Calculated properties

crystal & space group & case & method & result \\
\hline
trigonal Al6Ga2Ru & P31m, trigonal & - & PBEsol & D(E) averaged from about 0.4 eV below to about 0.4 eV above EF 0.292 states/eV per atom \\
orthorhombic Zn2CuPd6 & Fmmm, orthorhombic & neutral Zn vacancy, vs. pure elements, 27 atoms/cell & PBEsol & defect formation enthalpy ΔHf 2.65 eV \\
tetragonal In5Co(100) surface & I4/mcm, tetragonal & t_film = 6.9 Å & HSE06 & D(E) averaged from about 0.4 eV below to about 0.4 eV above EF 0.451 states/eV per atom \\
trigonal Al3Cu8Ru & P3m1, trigonal & - & r²SCAN & D(E) averaged from about 0.4 eV below to about 0.4 eV above EF 0.364 states/eV per atom \\